Simulation summary

A neutral Nb antisite on the As site (NbAs) in trigonal TiNbCAs [P-3m1] (32 atoms per supercell) was studied in HSE06, where its DOS near EF (about ±0.4 eV) equals 0.286 states/eV per atom. Within PBEsol, MnFe6Ga [P-6m2] (remark: doubtful) is found to have a DOS near EF (about ±0.4 eV) of 1.027 states/eV per atom, a spin polarization around the Fermi energy of 1.61 % and a largest local spin magnetic moment μ_spin of 2.499 μB. Within PBEsol, KV3Sb5 [P6/mmm] is found to have a DOS near EF (about ±0.4 eV) of 0.600 states/eV per atom. Within r2SCAN, the neutral Ni vacancy (VNi) in rhombohedral Fe₄Co₃Ni [R-3m] (32 atoms per supercell) is found to have a DOS near EF (about ±0.4 eV) of 0.639 states/eV per atom, a spin polarization around the Fermi energy of -58.34 %, a M_tot per cell of 72.97 μB and a largest local spin magnetic moment μ_spin of 3.165 μB.